## Mg2GaSi (magnesium gallium silicide) [Amm2], -2.25% uniaxial strain along [100]
DFT-r2SCAN results
density of electronic states g(E) within roughly 0.2 eV on either side of the Fermi level: 0.166 states/eV per atom
Fermi velocity averaged over the Fermi surface: 9.940 10⁵ m/s
strain energy Es: 3.984 meV atom⁻¹
tension-positive uniaxial stress: -3.057 GPa

## AcKSe2 (actinium potassium selenide) [R-3m], -3% biaxial strain in the (0001) plane, other dimensions held
DFT-PBEsol results
remark: without LO-TO splitting
highest phonon wavenumber at q = 0 (without LO–TO splitting): 157 1/cm

## intermetallic LaZrBi [P4/nmm]
DFT-HSE06 results
density of electronic states g(E) within roughly 0.2 eV on either side of the Fermi level: 0.720 states/eV per atom
Voigt–Reuss–Hill shear modulus: 35.63 GPa
modulus of elasticity (Hill average): 91.91 GPa
elastic constant C11: 104.0 GPa
elastic constant C12: 67.93 GPa
elastic constant C13: 44.93 GPa

## CdHg3STe3 [Amm2], +0.8% biaxial strain in the (001) plane
DFT-r2SCAN results
remark: without LO-TO splitting
highest phonon wavenumber at q = 0 (without LO–TO splitting): 211 1/cm

## intermetallic PtNi5 [P-6m2], -1.5% biaxial strain in the (0001) plane
MEAM (force field) results
strain energy Es: 7.462 meV atom⁻¹
mean in-plane normal stress in the tension-positive convention: -7.003 GPa

## AsISrZn [R-3m]
DFT (LDA) results
calculated min. direct gap: 0.279 eV

## Zn3InAlS6 (zinc indium aluminum sulfide) [R3]
PBEsol+D3(BJ) results
hole effective mass (harmonic mean over directions): 0.651 m_e

## intermetallic Hf4AgCu [P4/mmm]
DFT-HSE06 results
lowest zone-centre optic mode frequency (negative when imaginary): 55.55 1/cm